Calculated properties

formula  symmetry  case  functional  remark  b(⁹¹Zr) (axial hf coupling, A∥ = a + 2b) [MHz]
monoclinic ZrO2  P21/c  Se on O's site, charge +1, spin 1/2, on the O site with 3 Zr at a mean 2.09 Å, about C1 symmetry, nucleus: Zr with 6 O at 2.05 to 2.28 Å and 1 Se at 2.54 Å, 2.54 Å from the atom with the most spin  r2SCAN on HSE06 geometries  this charge is never the stable one; the isotropic part lacks core polarization; in a test radical the isotropic part was over 25% off the all-electron value  -4.92